Calculated properties

Formula; System; Theory; Remark; Hf 4f7/2 relative binding energy (substrate line set to zero) [eV]
clean monoclinic HfO2(-111) slab; "surface Hf atom (bonded to 6 O, and to N of the adsorbate; 1.1 Å below the adsorbate-free surface's top heavy atom) beside intact adsorbed SiMe2(NMe2)2, coverage 0.76 × 10¹⁴ cm⁻²"; HSE06 ΔSCF on r2SCAN+rVV10 geometries; "its lab check passed, but had no case like this; at best metastable, as a reacted form is lower; less sure for a transition metal in a compound"; 0.22